When the (201) surface of Zr2Co2In (space group P4/mbm) (ending in Co over Zr) is calculated with r2SCAN, the atom-projected moment m of the Co atoms closest to the surface is 1.60 μB.
We ran r2SCAN+U on a randomly substituted solid solution of YTixAl1−xO3 (x = 0.625) (space group Pnma, no. 62) and found that its mean abs. μ_spin in Ti spheres is 0.67 μB.
We ran HSE06 on Zr-site Si in monoclinic O2Zr (space group P2_1/c, no. 14) and found that its defect magnetic moment μ in the q = +1 state is 1 μB, its defect magnetic moment μ in the q = 0 state is 0 μB and its defect magnetic moment μ in the q = -1 state is 1 μB.
We ran r2SCAN+U on a (10-12)-oriented surface of 6H hexagonal perovskite Ba3Cr2MoO9 (outermost layer half a layer of Ba, subsurface BaO2) and found that its perpendicular relaxation of the outermost barium atoms away from the slab's central plane is -0.06 Å.
When a P self-interstitial in cubic As7Ga8P (space group F-43m, no. 216) is calculated with r2SCAN with HSE06 band edges, the no-phonon line energy for hole trapping by the defect in charge state -1 is 0.88 eV, the d_FC (hole capture, initial charge state -1) is 0.23 eV, the mean phonon energy E_ph for capture of a hole by the -1 charge state is 29 meV, the lower limit of the Huang-Rhys parameter for hole capture at q = -1 is 7.9, the crossing-point barrier for nonradiative multiphonon hole capture by the center in charge state -1 is 0.46 eV and the peak photon energy emitted if hole capture by the -1 charge state is radiative is 0.65 eV.
When a H interstitial in wurtzite-derived GeMgN2 is calculated with DD-RSH-CAM, the trap level E_t − E_v (+/−) is 3.93 eV and the trap depth E_c − E_t (+/−) is 0.93 eV.
When a (111)-oriented surface of cubic intermetallic CaBe13 (space group Fm-3c, no. 226) (outermost layer half a layer of Ca, subsurface 3 Be) is calculated with r2SCAN, the surface energy is 2.42 J m⁻².
When the (001) surface of BaZn5 (space group Cmcm) (ending in half a plane of Zn over BaZn3) is calculated with r2SCAN, the azimuthally averaged tensile surface stress is 0.4 N/m.
We ran r2SCAN+rVV10 on the (110) surface of CuZn2GaTe4 (space group I-42m) (ending in CuGaTe2 over Zn2Te2, from the bulk band edges) and found that its electron affinity χ is 3.80 eV.
When a (100)-oriented surface of tetragonal intermetallic FeCo2Al3 (space group P4/mmm, no. 123) (outermost layer half a layer of Al, subsurface FeCo2) is calculated with r2SCAN, the azimuthally averaged tensile surface stress is 1.8 N/m.
When a (010)-oriented surface of triclinic CuDy2O14S2Te2 (space group P-1, no. 2) (outermost layer O, subsurface O and Te) is calculated with r2SCAN (remark: 4f levels left out), the theoretical energy gap at the surface is 1.68 eV.
When an O–H defect pair (O(i)–H(i)) in 4H-CSi is calculated with r2SCAN (remark: at or just beyond a band edge in HSE06), the trap level E_t − E_v (−/3−) is 2.75 eV.
When a H interstitial in marrite (AgAsPbS3) is calculated with r2SCAN with HSE06 band edges, the zero-phonon line energy E_ZPL for capture of an electron by the defect with charge 0 is 1.07 eV and the E_rel (e⁻ capture at q = 0) is 0.78 eV.
We ran r2SCAN on a (100)-oriented surface of η-carbide-type Ir2OTi4 (outermost layer half a layer of Ti, subsurface Ti) and found that its surface energy is 2.36 J m⁻².
When the (100) surface of TiCoP (space group Pnma) (ending in Ti over Co) is calculated with r2SCAN, the surface energy is 2.92 J m⁻².
We ran r2SCAN on Si at infinite dilution in tetragonal CaPd2P2 (calcium palladium phosphide) (space group I4/mmm, no. 139) (remark: it replaces P) and found that its E_sol at the solubility limit is 0.32 eV and its misfit volume ΔV is 1.5 Å³ per solute atom.
We ran r2SCAN on the (010) surface of Sr3OsO6 (space group P-1) (ending in Sr over O) and found that its workfunction is 1.53 eV.
We ran HSE06 on a (100)-oriented surface of ν-BO3Sm (outermost layer 2 O, subsurface Sm, from the bulk band edges) (remark: 4f levels left out) and found that its ionisation energy is 6.74 eV.
We ran r2SCAN on W at infinite dilution in orthorhombic Mo2C (molybdenum carbide) (space group Pbcn, no. 60) (remark: it replaces Mo) and found that its E_sol at the solubility limit is 0.12 eV and its misfit volume ΔV is 0.0 Å³ per solute atom.
When Co on Cd's site in CdSiP2 (space group I-42d) is calculated with r2SCAN with HSE06 band edges, the unpaired electron number in the q = 0 state is 3 and the unpaired electron number in the q = -1 state is 2.
As measured, Cr3Si (phase not stated) has a work function of 3.23 eV (1400 K, thermionic emission). When the (111) surface of Cr3Si (space group Pm-3n) (ending in 3 Cr over Si) is calculated with r2SCAN, the workfunction is 4.04 eV.
When a (110)-oriented surface of monoclinic ClHg2P3 (space group C2/c, no. 15) (outermost layer P, subsurface Hg, from the bulk band edges) is calculated with HSE06, the ionisation energy is 5.90 eV.
We ran r2SCAN+U on a (21-34)-oriented surface of rhombohedral TiTa3O6 (titanium tantalum oxide) (space group R-3, no. 148) (outermost layer TiO2 (out of TiTa3O6), subsurface TaO2 (out of TiTa3O6), TiTa2O4 (out of TiTa3O6), Ta3O4 (out of TiTa3O6) and TiTa3O6) and found that its perpendicular relaxation of the outermost oxygen atoms away from the slab's central plane is 0.00 Å and its perpendicular relaxation of the outermost titanium atoms away from the slab's central plane is -0.30 Å.
When a (010)-oriented surface of monoclinic SrIrO4 (strontium iridium oxide) (space group C2/c, no. 15) (outermost layer SrO2, subsurface Ir, from the bulk band edges) is calculated with HSE06, the ionisation energy is 5.14 eV.